compound & case & method & remark & result \\
\hline
non-crystalline Hf-Ta-Nb-O (cation ratio Hf:Ta:Nb = 61:33:6) & - & r2SCAN+rVV10 & a learned potential made the glass & density 8.581 g/cm³; Young's modulus 128.872 GPa; mean coordination of the cations 6.237; mean bond length 2.061 Å; formation energy -3.417 eV/atom \\
amorphous Ta62Si38 oxide & - & r2SCAN+rVV10 & a learned potential made the glass & density 5.61 g/cm³ \\
non-crystalline Si$_{37.3}$O$_{38.9}$N$_{23.8}$ & - & r2SCAN+rVV10 & a learned potential made the glass; the cells have voids & density 2.68 g/cm³ \\
amorphous Al52Si30Y18 oxynitride with 13% N & - & r2SCAN+rVV10 & a learned potential made the glass & harmonic heat capacity (500 K) 0.837 J/(g K); harmonic heat capacity (600 K) 0.882 J/(g K) \\
non-crystalline (Hf$_{0.6}$Zr$_{0.28}$Ti$_{0.12}$)O$_{2}$ & - & r2SCAN+rVV10 & a learned potential made the glass & electronic dielectric constant 4.67; static dielectric constant 21.7 \\
non-crystalline Nb$_{2}$O$_{5}$ & $\mathrm{Zr_{Nb}}$ center & HSE06 & this method missed its lab check; a learned potential made the glass & standard deviation over sites of the vertical level above valence band (charge 0 to -1) 0.22 eV \\
non-crystalline Al-Zn-Si-O (cation ratio Al:Zn:Si = 69:18:13) & - & r2SCAN+rVV10 & a learned potential made the glass & density 3.369 g/cm³; Young's modulus 130.172 GPa; mean coordination of the cations 4.393; mean bond length 1.814 Å; formation energy -2.928 eV/atom \\
non-crystalline Al-Ba-B-O (cation ratio Al:Ba:B = 55:35:10) & - & r2SCAN+rVV10 & a learned potential made the glass; this method failed its lab check; its conductivities tend to be low & Allen-Feldman thermal conductivity at 300 K 0.609 W/(m K); thermal diffusivity at 300 K 0.321 mm²/s \\
amorphous Hf63Sc32La5 oxide & - & r2SCAN with HSE06's shift & a learned potential made the glass & calculated Tauc gap 5.497 eV; refractive index at 633 nm 2.088 \\
non-crystalline germanium-tellurium-sulfur (16 at.% Ge, 50 at.% Te and 34 at.% S) & - & r2SCAN+rVV10 & a learned potential made the glass; the alloy has partly unmixed & harmonic heat capacity (500 K) 0.281 J/(g K); harmonic heat capacity (600 K) 0.284 J/(g K) \\
non-crystalline Al-La-Hf-O (cation ratio Al:La:Hf = 46:38:16) & - & r2SCAN+rVV10 & a learned potential made the glass & electronic dielectric constant 3.62; static dielectric constant 17.1 \\
non-crystalline Sn-Ga-In-Zn-O (cation ratio Sn:Ga:In:Zn = 38:26:20:16) & - & r2SCAN+rVV10 & a learned potential made the glass; this method failed its lab check; its conductivities tend to be low & Allen-Feldman thermal conductivity (100 K) 0.445 W/(m K); Allen-Feldman thermal conductivity (150 K) 0.594 W/(m K); Allen-Feldman thermal conductivity (200 K) 0.697 W/(m K); Allen-Feldman thermal conductivity (250 K) 0.768 W/(m K); Allen-Feldman thermal conductivity (400 K) 0.879 W/(m K); Allen-Feldman thermal conductivity (500 K) 0.912 W/(m K) \\